Calculated properties

crystal	space group	theory	remark	ω_max(Γ) [cm⁻¹]
KAu3O2	P-3m1	MACE-MPA-0 (machine-learned potential)	doubtful: it relaxed to a cell whose proportions differ from the given one's by over 8%; without LO-TO splitting	466